DFT results

the aqueous cleavage of the Si-Ge bond of Si(OSiH3)3-GeH3 (a cluster model of SiGe under its native oxide) by OH⁻, 3 further explicit waters, etchant at 1 mol/L, associative path by r²SCAN-D4/SMD//B3LYP-D4 (remark: this method missed its lab check; the change with temperature is unreliable; ωB97M-V's barriers for Ge and SiGe are far above those from measured etch rates) => log10 k (Eyring, per bond, k in s⁻¹, 80 °C, 1 M etchant) 4.9
the reaction HCOOH* → HCO* + OH* on Ru(0001) precovered with 1.3 (EtCp) per nm², 1.59 nm² cell by optB88-vdW//rev-vdW-DF2 (remark: the same calculation in rev-vdW-DF2 missed its lab check on clean surfaces' barriers; the clean surface's cell may differ in width) => coverage-induced shift of the transition-state energy from its clean-surface value, both relative to the gas phase -0.02 eV